Calculated properties

formula & symmetry & system & functional & remark & result \\
\hline
HfSnS3Se & Imm2 & - & HSE & - & calculated largest eigenvalue gap in the neighborhood of the Fermi level 0.936 eV; calculated electronic gap between occupied and empty levels 0.936 eV \\
ordered InAs0.4Sb0.6(100) slab & Imm2 & film 9.0 angstroms in thickness & PBEsol+D3 & doubtful: it includes the strain energy of another functional's geometry & surface energy per unit area 0.61 J m-2 \\
Cd5HgSe6 & P31m & Zn_Cd center (site 2 of 2), on 1 of 15 sublattice sites & GGA-PBEsol & - & ΔE_sub -0.13 eV \\
SrMgGe(001) slab & Pnma & film 8.5 angstroms in thickness & r2SCAN+D3(BJ) & - & electron affinity χ 2.16 eV \\
MnAl2Ge(001) slab & Cmcm & film 11.8 angstroms in thickness & r²SCAN & - & density of electronic states g(E) within roughly 0.2 eV on either side of the Fermi level 0.240 states/eV per atom; spin polarisation of the electronic states near the Fermi level 50.53 %; largest local spin magnetic moment μ_spin 1.183 μB \\
In3Ga2P2Sb3 & R3m & (11-20) surface, 4.3 Å film & r2SCAN+D4 & - & ionisation energy 5.26 eV \\
Ni3Sn & P63/mmc & Cd substituting for Ni, 1 in 18 & r²SCAN & - & ΔE_sub 1.11 eV \\
Y2Sc4AlIn3N10 & C2 & - & GGA-PBEsol & - & directionally averaged hole effective mass (harmonic mean) 0.595 m0; YSc2In2N5–YSc2Al2N5 mixing energy (C2/m endmembers as reference) 12.11 meV per atom \\